Within PET-MAD-S 1.6 (machine-learned potential), the (0 1 0) face of monoclinic B4N3P (Cm) (4.1 Å thin film) is found to have an E_surf of 1.01 J/m².

Within PET-OMat-S (machine-learned potential), the (11-20) face of rhombohedral Sn2CGe (R3m) (5.8 Å thin film) is found to have an E_surf of 0.30 J/m².